Computed values

r²SCAN+rVV10 on rescaled rev-vdW-DF2 geometries run on substitutional Ta at the Mo site 1.1 Å below the Si-terminated (112) surface of tetragonal MoSi2 (remark: the same calculation in rev-vdW-DF2 missed its lab check on pure metals) finished: Ta-for-Mo substitution energy vs. solid tantalum and molybdenum = 0.30 eV, energy of the impurity at this site relative to the same kind of site 5.0 Å deep (negative means more stable here) = -0.27 eV